Simulation summary

MACE-MPA-0 (machine-learned potential) predicts that Ti3ZrHf2N6 (Cm) has a shear modulus (Hill average) of 130.9 GPa, a Young's modulus (Hill average) of 336.1 GPa, a Poisson's ratio (Hill average) of 0.284, a longitudinal speed of sound in a polycrystal of 7.108 km/s, a transverse speed of sound in a polycrystal of 3.904 km/s and an elastic Debye temperature of 584.5 K.

GFN1-xTB (tight binding) gives fcc titanium a shear modulus (Hill average) of 63.17 GPa, a Young's modulus (Hill average) of 166.9 GPa, an elastic constant C11 of 226.3 GPa, an elastic constant C12 of 119.5 GPa and an elastic constant C44 of 70.65 GPa. Experiment gives Ti (α, P63/mmc) a shear modulus of 45.6 GPa. Experiment gives Ti (α, hcp, P63/mmc) a Young's modulus of 116 GPa (annealed).

PBE+D3(BJ) predicts that Ge2S3Se (P3m1) (remark: doubtful: the cell is unstable against strain in DFT) has a shear modulus (Hill average) of 8.69 GPa, a Young's modulus (Hill average) of 24.34 GPa, an elastic constant C11 of 102.8 GPa, an elastic constant C12 of 79.26 GPa, an elastic constant C13 of 14.73 GPa and an elastic constant C33 of 35.11 GPa.

PET-OMAD-S (machine-learned potential) gives HfNbSi4 (F222) a shear modulus (Hill average) of 106.5 GPa, a Young's modulus (Hill average) of 257.6 GPa, a Poisson's ratio (Hill average) of 0.210, a longitudinal speed of sound in a polycrystal of 6.413 km/s, a transverse speed of sound in a polycrystal of 3.887 km/s and an elastic Debye temperature of 517.8 K.

r²SCAN+rVV10 gives GeSn2SSe2 (P3m1) a shear modulus (Hill average) of 22.51 GPa, a Young's modulus (Hill average) of 56.43 GPa, an elastic constant C11 of 91.48 GPa, an elastic constant C12 of 24.84 GPa and an elastic constant C13 of 27.15 GPa.

PET-OMat-S (machine-learned potential) predicts that ZrTaNbN3 (Amm2) has a shear modulus (Hill average) of 152.2 GPa and a Young's modulus (Hill average) of 389.9 GPa.

MACE-MPA-0 (machine-learned potential) gives TiSnS4 (Imma) a shear modulus (Hill average) of 23.88 GPa and a Young's modulus (Hill average) of 61.07 GPa.

PBE+D3 predicts that ordered ZnS0.5Te0.5 (P-4m2) has a shear modulus (Hill average) of 26.88 GPa, a Young's modulus (Hill average) of 70.18 GPa, an elastic constant C11 of 104.7 GPa, an elastic constant C12 of 27.89 GPa and an elastic constant C13 of 49.04 GPa.

MACE-MPA-0 (machine-learned potential) gives MgB2TiO6 (R-3) a shear modulus (Hill average) of 85.56 GPa, a Young's modulus (Hill average) of 215.3 GPa, an elastic constant C11 of 335.3 GPa, an elastic constant C12 of 103.0 GPa, an elastic constant C13 of 68.57 GPa and an elastic constant C33 of 221.4 GPa.

PET-MAD-S 1.6 (machine-learned potential) gives GaSc2N3 (P-3m1) a shear modulus (Hill average) of 122.3 GPa, a Young's modulus (Hill average) of 309.2 GPa, an elastic constant C11 of 433.3 GPa, an elastic constant C12 of 135.6 GPa, an elastic constant C13 of 100.3 GPa and an elastic constant C33 of 430.5 GPa.

rVV10 gives 6H-PbI2 (P3m1) a shear modulus (Hill average) of 7.67 GPa, a Young's modulus (Hill average) of 20.05 GPa, an elastic constant C11 of 27.80 GPa, an elastic constant C12 of 12.59 GPa and an elastic constant C13 of 12.90 GPa. Measurements on PbI2 (CdI2 type, P-3m1) find a shear modulus of 6.59 GPa (298 K, Hill average from single-crystal constants, Brillouin scattering).

PET-MAD-S 1.6 (machine-learned potential) predicts that GaAuSeTe (P3m1) has a shear modulus (Hill average) of 7.42 GPa, a Young's modulus (Hill average) of 21.23 GPa, an elastic constant C11 of 77.45 GPa, an elastic constant C12 of 51.78 GPa, an elastic constant C13 of 25.59 GPa and an elastic constant C33 of 91.06 GPa.

PET-OMAD-S (machine-learned potential) gives Ge3C (P-4m2) a shear modulus (Hill average) of 51.38 GPa, a Young's modulus (Hill average) of 132.5 GPa, an elastic constant C11 of 178.6 GPa, an elastic constant C12 of 58.44 GPa, an elastic constant C13 of 78.36 GPa and an elastic constant C33 of 157.1 GPa.

CHGNet 0.3.0 (machine-learned potential) gives GaAs (gallium arsenide) a shear modulus (Hill average) of 8.30 GPa, a Young's modulus (Hill average) of 19.93 GPa, an elastic constant C11 of 21.24 GPa, an elastic constant C12 of 6.04 GPa, an elastic constant C44 of 8.80 GPa and a Poisson's ratio (Hill average) of 0.201. In the lab, GaAs (F-43m) shows a shear modulus of 46.6 GPa, a Young's modulus of 119 GPa (single crystal), a C11 of 118.1 GPa, a C12 of 53.5 GPa (cubic, single crystal, 298 K), a C44 of 59.4 GPa (zinc blende) and a Poisson's ratio of 0.29 (sphalerite).

PET-OMAD-S (machine-learned potential) gives ordered MgS0.5Se0.25Te0.25 (R3m) a shear modulus (Hill average) of 13.82 GPa, a Young's modulus (Hill average) of 37.72 GPa, an elastic constant C11 of 69.84 GPa, an elastic constant C12 of 38.05 GPa, an elastic constant C13 of 31.93 GPa and an elastic constant C33 of 76.37 GPa.

SevenNet-0 (machine-learned potential) gives Co4Mn3WP4 (Pm) a shear modulus (Hill average) of 45.62 GPa and a Young's modulus (Hill average) of 124.3 GPa.

PET-OMAD-S (machine-learned potential) predicts that Al3P3N8 (R-3m) has a shear modulus (Hill average) of 240.4 GPa, a Young's modulus (Hill average) of 559.6 GPa, an elastic constant C11 of 622.5 GPa, an elastic constant C12 of 107.9 GPa, an elastic constant C13 of 85.90 GPa and an elastic constant C33 of 693.4 GPa.

PET-OMat-S (machine-learned potential) predicts that Ga2In3N3As2 (Imm2) has a shear modulus (Hill average) of 31.40 GPa and a Young's modulus (Hill average) of 84.21 GPa.

PET-OMat-S+D3(BJ) (machine-learned potential) predicts that B2Al3As4Sb (Cm) has a shear modulus (Hill average) of 35.20 GPa, a Young's modulus (Hill average) of 92.01 GPa, a Poisson's ratio (Hill average) of 0.307, a Vickers hardness (empirical estimate) of 5.315 GPa, a longitudinal speed of sound in a polycrystal of 5.396 km/s and a transverse speed of sound in a polycrystal of 2.847 km/s.

Stillinger-Weber (force field) predicts that Hg4SSe2Te (Pm) has a shear modulus (Hill average) of 18.06 GPa and a Young's modulus (Hill average) of 48.57 GPa.

PET-OMat-S (machine-learned potential) gives Ti2NbVO8 (Pmmm) a shear modulus (Hill average) of 83.03 GPa, a Young's modulus (Hill average) of 219.8 GPa, a Poisson's ratio (Hill average) of 0.324, a longitudinal speed of sound in a polycrystal of 8.353 km/s, a transverse speed of sound in a polycrystal of 4.265 km/s and an elastic Debye temperature of 637.0 K.

CHGNet 0.3.0 (machine-learned potential) predicts that wurtzite AlN (P63mc) has a shear modulus (Hill average) of 69.96 GPa, a Young's modulus (Hill average) of 189.5 GPa, an elastic constant C11 of 314.1 GPa, an elastic constant C12 of 181.5 GPa, an elastic constant C13 of 162.0 GPa and an elastic constant C33 of 310.0 GPa. When it is measured, the shear modulus is 131 GPa, the Young's modulus is 300 GPa (ceramic, 95% purity, zero open porosity), the C11 is 410 GPa, the C12 is 140 GPa, the C13 is 99 GPa (wurtzite, 298 K) and the C33 is 389 GPa (wurtzite, 298 K).

MACE-MPA-0 (machine-learned potential) predicts that B2 CuPd has a shear modulus (Hill average) of 44.55 GPa, a Young's modulus (Hill average) of 121.2 GPa, an elastic constant C11 of 160.8 GPa, an elastic constant C12 of 135.3 GPa, an elastic constant C44 of 95.64 GPa and a Poisson's ratio (Hill average) of 0.360.

MACE-MPA-0+D3(BJ) (machine-learned potential) predicts that TaLaPb2O6 (C2/m) has a shear modulus (Hill average) of 37.37 GPa, a Young's modulus (Hill average) of 101.8 GPa, a Poisson's ratio (Hill average) of 0.362, a longitudinal speed of sound in a polycrystal of 4.405 km/s, a transverse speed of sound in a polycrystal of 2.049 km/s and an elastic Debye temperature of 275.6 K.